First-principles data

r2SCAN meta-GGA predicts that GaPtMg$_{2}$ in P6$_{3}$/mmc has an absorption of a small sphere in water (400 to 700 nm) of 19 μm²/μm³ and an absorption of a small sphere in water (700 to 1350 nm) of 4.6 μm²/μm³.
r2SCAN meta-GGA gives Cu$_{2}$SrGeSe$_{4}$ in Ama2 an electrons per atom (filled shells, Cu 3d) of 9.8, a band centre from the valence band top (filled shells, Cu 3d) of -2.05 eV, an electrons per atom (filled shells, Ge 4s) of 1.3, a band centre from the valence band top (filled shells, Ge 4s) of -10.16 eV, an electrons per atom (filled shells, Ge 4p) of 2.2 and an electrons per atom (filled shells, Se 4p) of 4.8.
r2SCAN meta-GGA predicts that Sc$_{2}$S$_{3}$ (scandium(III) sulfide) in Pnma has an electron density of states mass of 1.8 m_e, an effective density of conduction states at 300 K of 6e+19 per cm³, a distance to the next conduction band of 0.00 eV, a hole mass of 0.75 m_e, a hole density of states mass of 1.0 m_e and an effective density of valence states at 300 K of 2.5e+19 per cm³.
r2SCAN+rVV10 gives Rh$_{5}$PtTe$_{12}$ in C2/m a states at the Fermi level of 0.45 per eV per atom.